Calculated properties

amorphous Ca₁₅.₆B₁₅.₂Si₁₀.₃O₅₈.₉ was studied in r2SCAN+rVV10 (remark: a learned potential made the glass), where its dens. equals 2.602 g/cm3, its Young modulus equals 62.6 GPa, its mean cation coordination number equals 4.52, its average bond length d_avg equals 1.966 angstrom and its formation energy equals -3.00 eV/atom.